Relaxed structures from a DFT study of the gas-phase oxidative addition Ir(C2H4)Cp + Cl2 → Ir(C2H4)CpCl2

They can include metastable forms and fragments. Learned potentials proposed many of the starting structures.

A free molecule (7 C, 2 Cl, 9 H and 1 Ir atoms, singlet), relaxed in ωB97X-D3(BJ):
19
pbc="F F F"
Ir 0.195 -0.503 -0.142
C -1.431 -0.816 1.281
H -1.042 -1.414 2.109
H -1.881 0.145 1.55
C -1.754 -1.427 0.063
H -2.456 -0.958 -0.632
H -1.608 -2.502 -0.06
C 1.836 0.927 0.357
H 2.681 0.62 0.973
C 0.585 1.408 0.848
H 0.353 1.631 1.888
C -0.291 1.602 -0.292
H -1.311 1.985 -0.261
C 0.412 1.198 -1.458
H 0.024 1.185 -2.475
C 1.734 0.757 -1.049
H 2.5 0.344 -1.704
Cl 0.264 -1.916 -2.027
Cl 1.188 -2.268 1.031
